Calculated properties

[HSE06 hybrid DFT] Sc2AsSe (space group R-3m): volume = 20.3 Å³ per atom
[DFT (PBEsol)] trigonal MgLaPd2Ge2 (space group P-3m1): theoretical band gap = 0.00 eV
[BLYP] cubic Nb2VMo (space group Fm-3m), (1 1 0)-oriented surface, 11.2 Å thick film: theoretical band gap = 0.00 eV
[HSE06 hybrid DFT] monoclinic Ca3Pd2Au7 (space group C2/m), sodium dopant on a calcium site (Na_Ca) (20-fold site), 1 in every 9 substituted: density of states within about 0.4 eV of the Fermi level = 0.288 states/eV per atom